DFT results

r2SCAN run on Mo (Im-3m), (110) surface, 6.7 Å film finished: surface energy σ = 3.2 J/m^2 [experiment: Mo (Im-3m): mean surface energy = 2.6 J/m²]
PBEsol run on (110) B3 aluminum antimonide surface, 13.1 Å film finished: surface energy σ = 0.6 J/m^2
LDA run on (11-20) trigonal InAl₂P₂As surface (P3m1, No. 156), 8.0 Å film (remark: doubtful: it includes the strain energy of another functional's geometry) finished: surface energy σ = 0.9 J/m^2
PBE+D3(BJ) run on (100) orthorhombic ordered Ga₀.₂Al₀.₈Sb surface (Imm2, No. 44), 8.7 Å film (remark: doubtful: it includes the strain energy of another functional's geometry) finished: surface energy σ = 0.8 J/m^2
SevenNet-0 (machine-learned potential) run on (110) half-Heusler niobium iron antimonide surface, 8.4 Å film finished: surface energy σ = 1.3 J/m^2
LDA run on LaYO3 (P-3m1), (11-20) surface, 5.6 Å film finished: surface energy σ = 1.5 J/m^2
PET-OMAD-S (machine-learned potential) run on Sr2HfZrN4 (C2/m), (010) surface, 5.0 Å film finished: surface energy σ = 1.9 J/m^2
PET-OMat-S (machine-learned potential) run on (110) cubic GeCo surface (Pm-3m, No. 221), 4.1 Å film finished: surface energy σ = 0.7 J/m^2
PET-MAD-S 1.6 (machine-learned potential) run on (110) orthorhombic ordered Hf₀.₅Ti₀.₅Si₂ surface (F222, No. 22), 8.5 Å film finished: surface energy σ = 2.3 J/m^2
PBEsol run on (11-20) wurtzite zinc sulphide surface, 5.7 Å film finished: surface energy σ = 0.5 J/m^2
WC run on (100) tetragonal Y₂Si₃N₄O₃ surface (P-42₁m, No. 113), 11.5 Å film finished: surface energy σ = 2.7 J/m^2
rigid-ion Morse (force field) run on (100) orthorhombic lithium metagermanate surface (Cmc2₁, No. 36), 9.6 Å film finished: surface energy σ = 0.7 J/m^2
PBEsol run on Nb2C (Pnma), (100) surface, 10.9 Å film finished: surface energy σ = 3.4 J/m^2
MACE-MPA-0 (machine-learned potential) run on hexagonal TiCoSi (titanium cobalt silicide) (P-62m, No. 189), (10-10) facet, 10.4 Å film finished: surface energy σ = 2.7 J/m^2
PET-OMat-S (machine-learned potential) run on (001) fcc nickel surface, 10.4 Å film finished: surface energy σ = 2.4 J/m^2 [experiment: Ni (Fm-3m): mean surface energy = 1.94 J/m² (at melting point, in vacuum, zero creep)]
LDA run on (110) orthorhombic ordered NiGe₀.₅Si₀.₅ surface (Pmm2, No. 25), 6.8 Å film (remark: doubtful: it includes the strain energy of another functional's geometry) finished: surface energy σ = 1.2 J/m^2